Calculated properties

Gd3ONSe2 in C2/m; DFT-r2SCAN; bulk modulus: 75 GPa